DFT results

Crystal; Space group; System; Functional; Result
Ga4Al3As7; No. 8; Bi-for-As substitution (Bi_As) (site 3 of 7), 1 in 21; DFT-r2SCAN; "cell parameter a 6.984 Å; cell parameter along the b axis 4.032 Å; lattice parameter c 23.15 Å; ⟨dNN⟩ (dopant site, 4-fold coordination) 2.650 Å; relative change in volume per atom 1.626 %"
Mo2Te3S; No. 8; P-for-Te substitution (P_Te) (site 3 of 6), 8.33% P; r²SCAN+rVV10; "cell parameter a 27.96 Å; cell parameter along the b axis 3.427 Å; lattice parameter c 5.955 Å; ⟨dNN⟩ (dopant site, 3-fold coordination) 2.409 Å; relative change in volume per atom -2.805 %"
barium aluminum tantalate; No. 225; -; DFT-PBEsol; cell parameter a 7.938 Å
MoAlB MAB phase; No. 63; W-for-Mo substitution (W_Mo), 25% W; DFT-r2SCAN; "cell parameter a 3.204 Å; cell parameter along the b axis 13.96 Å; lattice parameter c 3.098 Å; ⟨dNN⟩ (dopant site, 6-fold coordination) 2.353 Å; relative change in volume per atom -0.067 %"